According to PBE0@PBE, a 2D form of InS (indium monosulfide) has a calculated smallest direct gap of 3.186 eV.
According to PBE0, SnZrSe$_{4}$ (space group P$\bar{3}$m1) ((0001) biaxial strain, ε$_{∥}$ = +2%, ε$_{⊥}$ = 0) has a calculated smallest direct gap of 2.469 eV.
According to PBE0@PBE, SrAl2HfO6 (space group R32) has a calculated smallest direct gap of 6.178 eV.
According to HSEsol, AlGa$_{2}$ScN$_{4}$ (space group P$\bar{4}$2m) has a calculated smallest direct gap of 4.161 eV.
At the DFT-HSE06 level, tetragonal BaTiO3 (space group P4mm) shows a calculated smallest direct gap of 3.743 eV. As measured, it has a smallest direct gap of 3.05 eV (298 K, optical absorption).
At the HSE06@PBE level, NbTaAg$_{2}$O$_{6}$ (space group R$\bar{3}$) (-1% uniaxial strain parallel to [0001]) shows a calculated smallest direct gap of 3.543 eV.
At the DFT-PBEsol level, Pb$_{2}$AsTaO$_{6}$ (space group Amm2) (keeping the Pb$_{2}$SbTaO$_{6}$ lattice) shows a calculated smallest direct gap of 1.515 eV.
At the MS2 level, a 2D form of SnSSe shows a calculated smallest direct gap of 1.796 eV.